Crystal & Symmetry & System & Method & Remark & Result \\
\hline
Au₃PdS₈ & P2/m, #10 & - & vdW-DF-cx & - & net magnetic moment μ 0.0 μB per atom \\
Bi₂Hf₅Ir & I4/mcm, #140 & - & r2SCAN+rVV10 & - & net magnetic moment μ 0.0 μB per atom \\
ordered ReSe₀.₅S₁.₅ (110) surface & Imm2, #44 & - & r2SCAN+rVV10 & - & surface energy 0.9 J m⁻² \\
CaCuP3 & P212121 & - & DFT (r2SCAN) & - & bulk elastic modulus 75 GPa \\
LiPtScSi & F4̄3m, #216 & - & DFT (r2SCAN) & - & calculated minimum direct band gap 1.76 eV \\
C₄TaV₅ & C2/m, #12 & - & r2SCAN, from the optical spectrum & - & intraband plasma frequency 2.74 eV \\
F₄NaNd & P3, #143 & - & DFT (r2SCAN) & 4f moments left out & net magnetic moment μ 0.0 μB per atom \\
Co3Mn7O11 & P21 & element: Mn & PBEsol+U+V & - & average linear-response Hubbard U 6.64 eV; linear-response inter-site V averaged over the ligands 0.92 eV; fraction of d character at the top of the valence band in PBEsol+U+V 28 % \\
As₆BeZn₈ & P2₁, #4 & temperature: 300 & Boltzmann equation in PET-MAD, on a structure that the potential relaxed and DFT didn't & - & average κL at 300 K (MLIP, BTE) 1.34 W/m-K; highest principal lattice thermal conductivity at 300 K from the Peierls–Boltzmann equation with a machine-learned force field 1.44 W/m-K; lattice thermal conductivity along the least conductive direction at 300 K (BTE, machine-learned potential) 1.23 W/m-K; κL anisotropy (max/min) at 300 K from the phonon BTE with an ML potential 1.17; isotopically pure mean κL at 300 K (MLIP, BTE) 1.34 W/m-K; average fractional linewidth Γ/ω at T = 300 K from the phonon BTE with an ML potential 6.21 % \\
zincblende Sn₀.₅Ge₀.₅ & - & - & DFT (r2SCAN) & - & formation energy 0.0 eV atom⁻¹ \\
Mg4P6N12Te & I-43m & - & r2SCAN, quasi-harmonic to first order & - & average linear CTE at 300 K (r2SCAN) 2.5 ×10⁻⁶ K⁻¹; average linear thermal expansion coefficient from 300 to 1000 K calculated with r2SCAN 4.1 ×10⁻⁶ K⁻¹; average Grüneisen parameter at 300 K (r2SCAN) 0.60; thermal pressure coefficient αK_T at 300 K calculated with r²SCAN 1.14 MPa/K \\
Sc₄SiTe₃ & P2/c, #13 & - & isotropic Eliashberg theory in r2SCAN & - & Tc (iso. Eliashberg, r2SCAN) 0.0 K \\